First-principles data

Calculations on MnCr5O16 in P-1 (element: Li) with r2SCAN+U yield a mean potential for lithium intercalation of 4.71 V and a specific capacity Q at full Li insertion of 46 mAh/g.
Calculations on MnO2 in C2/m (element: Li) with r2SCAN+U yield a mean potential for lithium intercalation of 3.23 V and a specific capacity Q at full Li insertion of 120 mAh/g.
With r2SCAN, we obtain for CoMnF8 in P-1 (element: Li) a mean potential for lithium intercalation of 5.96 V and a specific capacity Q at full Li insertion of 98 mAh/g.
Calculations on VO(AsO4) in Cc (element: Li) with r2SCAN+U yield a mean potential for lithium intercalation of 3.88 V and a specific capacity Q at full Li insertion of 126 mAh/g.
Calculations on CoGeF8 in Imm2 (element: Li) with r2SCAN+U yield a mean potential for lithium intercalation of 6.96 V and a specific capacity Q at full Li insertion of 92 mAh/g.
Calculations on Fe3Cr4Nb3O20 in Cmmm (element: Li) with r2SCAN+U yield a mean potential for lithium intercalation of 3.11 V and a specific capacity Q at full Li insertion of 107 mAh/g.
Calculations on V2O5 in C2/m (element: Li) with r2SCAN+rVV10 yield a mean potential for lithium intercalation of 3.80 V and a specific capacity Q at full Li insertion of 72 mAh/g.